Calculated properties

compound & symmetry & case & functional & remark & result \\
\hline
amorphous Al$_{2}$O$_{3}$ with 7.2 OH groups/nm² & - & C atom (bonded to 3 H and Si) of intact adsorbed SiMeCl3, θ = 0.90 nm⁻² & r²SCAN ΔSCF on r²SCAN+rVV10 geometries & not checked against measurements; one small patch, and a learned potential made the glass; the surface is metastable, as it has a lower form; at best metastable, as a reacted form is lower; a bond of the surface opens & core-level C 1s binding-energy shift (relative to C bonded to 3 H and Si in gaseous SiMeCl3) -1.78 eV; initial-state part of the C 1s shift (relative to C bonded to 3 H and Si in gaseous SiMeCl3) -0.92 eV; final-state (screening) part of the C 1s shift (relative to C bonded to 3 H and Si in gaseous SiMeCl3) -0.86 eV \\
otherwise H-covered Si(001)-2×1 & - & reaction SiH3* + H* → SiH2* + H2(g) (elimination from an adsorbed fragment; the group's H leaves with the other site's H, and its Si atom bonds to that site) at neighbouring atoms of two dimers in one row (Si-SiH3 and Si-H), 2.36 nm² cell & r²SCAN+rVV10 & - & new Si-Si bond length in the product 2.41 Å \\
isolated neutral Li–Cs atom pair & - & lowest electronic state found, relative to the separated-atom limit & scalar-relativistic LDA & not checked against measurements & interatomic potential energy U(r) at r = 2.4 Å 0.413 eV; interatomic potential energy U(r) at r = 2.6 Å -0.017 eV; interatomic potential energy U(r) at r = 2.8 Å -0.330 eV; interatomic potential energy U(r) at r = 3 Å -0.545 eV \\
α-quartz SiO$_{2}$ & P3$_{2}$21, No. 154 & interstitial Pt atom (Pt$_{i}$), μ$_{tot}$(q = -1) = 1 μB, μ$_{tot}$(q = -2) = 0 μB, q = -2 in a metastable atomic configuration & r²SCAN & one charge is never the lowest (negative U); such values missed their lab check & relaxation energy in charge state -1, from the equilibrium geometry of charge state -2 1.23 eV; mean number of phonons emitted (Huang–Rhys factor) on relaxing in charge state -1 from the charge -2 geometry 55; effective phonon energy at charge -1, -1/-2 configuration coordinate 17 meV; relaxation energy in charge state -2, from the equilibrium geometry of charge state -1 1.82 eV; mean number of phonons emitted (Huang–Rhys factor) on relaxing in charge state -2 from the charge -1 geometry 64; effective phonon energy at charge -2, -1/-2 configuration coordinate 24 meV \\
ZnGaInO$_{4}$ & P2/m, No. 10 & interstitial N atom (N$_{i}$), Ga and Zn ordered in rows, charge +3, C1 symmetry, local vibrational mode: the highest of 3 found about its light atoms, mainly a stretch of O-N & PBEsol at r²SCAN's lattice & its lab check passed, but had no case like this; further local modes may be missing & harmonic vibrational wavenumber 1300 1/cm \\
SiH3F adsorbed on Si-terminated Mo5Si3(110) & - & - & optB88-vdW//rev-vdW-DF2 & the same calculation in rev-vdW-DF2 missed its lab check on binding energies & G$_{ads}$ (harmonic), 10 Pa, 200 °C 0.07 eV; G$_{ads}$ (harmonic), 10 Pa, 300 °C 0.32 eV; G$_{ads}$ (harmonic), 10 Pa, 400 °C 0.56 eV \\
4H-SiC & P6$_{3}$mc, No. 186 & vacancy–N complex (V$_{Si}$–N$_{C}$), 4H polytype, charge -1, spin 1, on the hexagonal site of C and the quasi-cubic site of Si, about Cs symmetry, nucleus: Si with 4 C at 1.84 to 1.90 Å, 1.84 Å from the atom with the most spin, mean of 2 alike & r²SCAN on HSE06 geometries & - & net unpaired spin inside the atomic Voronoi polyhedron 0.013 electrons \\
freestanding HfO$_{2}$ membrane with (001) faces and 6 cation layers, derived from the antipolar orthorhombic Pbca polymorph & - & indexed in a 10.0 × 5.2 × 5.0 Å basis, double-sided HF adsorption, 2 per side per 52 Å² cell & r²SCAN+rVV10 & not checked against measurements; sensitive to the arrangement of H; the k-mesh can miss a band edge & E$_{vac}$ − E$_{CBM}$(bulk) averaged over both faces 3.44 eV \\
the reaction CoO(iPr-amd)* → CoO* + iPr-amd* on Co(0001) & - & iPr-amd: N,N'-diisopropylacetamidinate & rev-vdW-DF2 & this method puts whole depositions too far uphill & reaction energy relative to isolated adsorbed species, without coadsorbate interactions 0.63 eV \\
gas-phase reaction AlEt3(SMe2) → AlEt3 + Me2S & - & - & a collision-limit estimate on ωB97M-V//PBE0-D3(BJ) & not checked against measurements & upper bound on log10(k∞/s⁻¹) at 200 °C 10.4; upper bound on log10(k∞/s⁻¹) at 300 °C 11.8; upper bound on log10(k∞/s⁻¹) at 400 °C 12.7 \\
aqueous cleavage of the Si-O bond of Si(OSi(OH)3)2F-OSi(OH)3 (a cluster model of SiO2) by water & - & associative mechanism, in pure water, 3 extra water molecules treated explicitly & ωB97M-V/SMD//B3LYP-D4 & this method missed its lab check & Gibbs free energy of the reactant complex relative to the separated reactants at 25 °C -3.8 kJ mol⁻¹; G$_{rel}$ of the 1st intermediate (adduct, T = 25 °C, referenced to separated reactants) 47.3 kJ mol⁻¹; relative Gibbs energy of TS2 (hydrogen transfer, 25 °C, separated reactants as zero) 55.9 kJ mol⁻¹; Gibbs energy ΔG of the 2nd intermediate (addition complex) relative to the infinitely separated reactants at 25 °C 52.1 kJ mol⁻¹; Gibbs energy ΔG of transition state 3 (hydrogen transfer step) with respect to infinitely separated reactants at 25 °C 53.5 kJ mol⁻¹; ΔG(INT3, adduct) vs. separated reactants at 25 °C 47.9 kJ mol⁻¹ \\
bcc Mo(211) with an ordered adlayer of one H atom per primitive surface cell & - & primitive 2D unit cell of the surface & PBEsol + Boltzmann transport & the same calculation in r2SCAN missed its lab check; the layer's order was imposed; the layer has no moiré or disorder to scatter from & diffuse scattering fraction 1 - p (0 for specular scattering) 0.434; resistivity size-effect coefficient per surface, Δρ × t, thick-film limit, average over current directions 4.84 μΩ cm nm; thickness-normalized surface resistivity contribution, Δρ·t per surface, thick film, [1$\bar{1}$$\bar{1}$] current direction 4.13 μΩ cm nm; thickness-normalized surface resistivity contribution, Δρ·t per surface, thick film, [01$\bar{1}$] current direction 5.54 μΩ cm nm \\
monoclinic (P21/c) ZrO2 with Mo on 12.5% of the cation sites and compensating vacancies on 6.25% of the cation sites & - & stress-free, one quasi-random Zr26Mo4O64 cell & GGA-PBEsol & not checked against measurements & shortest pseudocubic lattice parameter 5.088 Å; intermediate pseudo-cubic cell parameter 5.182 Å; longest pseudocubic lattice parameter 5.318 Å \\
gaseous IrOBr3⁻ & - & doublet, anion of: tribromooxoiridium & PBE0-D3(BJ)//ωB97X-D3(BJ) & - & ΔE$_{el}$(doublet → quartet) 0.08 eV \\
shorted metal-ferroelectric-metal structure of Pca2_1 Hf$_{0.5}$Zr$_{0.5}$O$_{2}$(001) with Pt(111) as top and bottom electrodes & - & single-domain ordered-alloy film of 8 cation layers, abrupt interfaces, fcc-Pt coherently strained to the film, cubic fluorite as the polarization reference & PBEsol in Quantum ESPRESSO on r²SCAN+rVV10 geometries & not checked against measurements; the electrode is strained by up to 5.7%; an electrode reconstructed & electric field across the film thickness (negative when opposing the polarisation) 0.7 MV/cm \\
bare (110)-oriented tungsten surface & - & ordered monolayer of the carboxylic acid C9H18O2 (R-COOH → RCOO* + ½ H2, R = octyl), 1-molecule cell, 4.72 molecules/nm² & BEEF-vdW on rev-vdW-DF2 geometries & this kind of calculation missed its lab check; such changes were mostly too negative & work function shift ΔΦ on coating -2.16 eV \\
non-crystalline In-Zn oxide of metal composition In:Zn = 1:3 & - & Zn atom (bonded to 4 O; to 5 O without the defect; 1.98 Å from the defect) at an O vacancy (charge +2; the missing O was bonded to 1 In and 3 Zn; nearest metals Zn at 2.0 Å, Zn at 2.3 Å, In at 2.6 Å, Zn at 2.7 Å and Zn at 3.3 Å) & LAK on r²SCAN geometries & such values missed their lab check; a learned potential made the glass & ⁶⁷Zn quadrupolar coupling constant C_Q 22.4 MHz \\
substitutional W on the Ni site in amorphous Ni$_{50}$Ta$_{50}$ & - & mean of the per-site values & r²SCAN & not checked against measurements; a learned potential made the glass; only 2 sites gave a value & E$_{sub}$ (vs. bulk W and bulk Ni) 1.28 eV \\
As$_{2}$Se$_{3}$ & C2/m, No. 12 & In replacing As (In$_{As}$), Wyckoff position 4i, 6-fold coordinated by Se, average bond length 2.68 Å & r²SCAN+rVV10 & - & r$_{min}$(In–Se), charge state q = 0 2.70 Å; magnitude of the In displacement from its lattice site for defect charge 0 0.05 Å \\
cluster of 3 Ta atoms on TiN(111) where the next N layer is replaced in full by O & - & adsorption only, no surface reaction & RPBE & the same calculation in r2SCAN+rVV10 missed its lab check; rests on an intact structure that is metastable against reacting with the surface; an idealized termination & energy of the heaped or upright form less the flat-lying form 0.14 eV \\
reaction TiCl4* + SiCl3* → TiCl3* + SiCl4* on Si-terminated C49-TiSi2(021) (axes a < c < b) & - & - & harmonic transition-state theory on rev-vdW-DF2 & this method missed its lab check on barriers; the surface itself rearranges; the path may rise further; only an estimate, as no saddle converged; further bonds break past the saddle & base-10 logarithm of the per-site reverse rate constant in s⁻¹ at 300 °C and unit coverages 11.8 \\
rutile-phase TiO$_{2}$ containing 1 Sr in place of Ti and 2 F in place of O per 8 formula units & - & lowest-energy configuration found, relaxed at zero stress, space group Imm2, ideal rutile axes a ≤ b, single domain, clamped, 0 K & LDA & the same calculation in r2SCAN+rVV10 missed its lab check; a very soft mode makes the permittivity uncertain along one axis; undoped rutile TiO2 comes out much too soft & average total (electronic + ionic) dielectric constant 32.1; a-axis static dielectric constant 33.8; static permittivity ε$_{b}$ 33.8; static permittivity ε$_{c}$ 28.8 \\
amorphous In-Ga-Zn oxide (In:Ga:Zn = 2:1:1) & - & O atom (bonded to 1 In, 1 Ga and 1 Zn; 2.71 Å from the defect) at an O vacancy holding one H (charge +1; as H on metal; the missing O was bonded to 2 Ga and 1 Zn; nearest metals Ga at 1.8 Å, Zn at 1.9 Å, Ga at 2.6 Å, Ga at 2.7 Å and Ga at 3.7 Å) & r²SCAN & such values missed their lab check; a learned potential made the glass & oxygen-17 quadrupolar coupling C_Q 5.11 MHz; electric field gradient asymmetry parameter 0.22 \\
beta-Si$_{3}$N$_{4}$ & P6$_{3}$/m, No. 176 & C replacing N (C$_{N}$), at the 2c position, 3 × Si at ⟨d⟩ = 1.73 Å & r²SCAN with HSE06 band edges & the host's gap may be too narrow; this method missed its lab check & ε(1+/0) − E$_{v}$ 0.95 eV; E$_{c}$ − ε(1+/0) 4.82 eV; ε(0/1−) − E$_{v}$ 2.64 eV; E$_{c}$ − ε(0/1−) 3.12 eV \\